- Cs$_{16}$OF$_{15}$(10$\bar{1}$1) surface [R$\bar{3}$m]: DFT (r2SCAN) (remark: perhaps lowered by a distortion) surface energy 0.22 J/m²
- praseodymium copper silicide PrCu2Si2 [#139]: DFT (r2SCAN) bulk modulus 118 GPa
- InSbO2 [P63/mmc]: DFT (r2SCAN) net moment 0.00 μB per atom
- Ti$_{2}$VPd [P4/mmm]: DFT (r2SCAN) density 6.84 g/cm³, energy above competing phases 0 meV/atom, cohesive energy 4.88 eV/atom, states at Fermi level 0.84 per eV per atom